* H-passivated 4H-SiC(0001), one H per surface Si, after H→Cl exchange of 1.0 atoms per nm², reaction H(surface) + HCl(g) → Cl(surface) + H2(g), 0.98 nm² cell: HSE06//r2SCAN+rVV10 (remark: r2SCAN+rVV10 missed its lab check on metals; on the hexagonally stacked one of this polytype's two terraces) mean reaction energy (from zero up to this coverage) -0.73 eV
* initially clean GaN(10-10) after adsorption of 12.2 F atoms per nm², reaction 1/2 F2(g) → F(surface), 0.99 nm² cell: HSE06//r2SCAN+rVV10 (remark: not checked against measurements; a rebuilt layer, which a real surface needn't reach; this coverage is unstable against its neighbours, or a lower structure was missed) mean reaction energy (from 8.1 per nm² up to this coverage) -2.59 eV